TlLuSe2 (R-3m, No. 166), neutral Se-site vacancy (VSe), 28-atom cell; optB88-vdW; calculated widest gap near the Fermi level 0.771 eV; calculated gap between filled and empty levels 0.561 eV
orthorhombic PtGe(010) slab, 9.2 Å film; PBE (remark: doubtful: it includes the strain energy of another functional's geometry); surface energy 1.14 J/m²
BiAgRbCsBr6 (P4mm, No. 99); PET-OMAD-S (machine-learned potential); volume 36.1 Å³ per atom
Ga2Al2GeO8 (C2/m); MACE-MPA-0 (machine-learned potential) (remark: without LO-TO splitting); highest zone-center phonon 763 cm⁻¹